{"compound": "Ge impurity at the Sigma 3 (112) symmetric tilt boundary about [1-10] in bcc W", "system": "one solute per 0.74 nm² of boundary area", "method": "r2SCAN meta-GGA", "remark": "not checked against measurements", "energy change on moving the solute from a substitutional site in bulk W to its most stable site on either fracture surface [eV]": -2.86}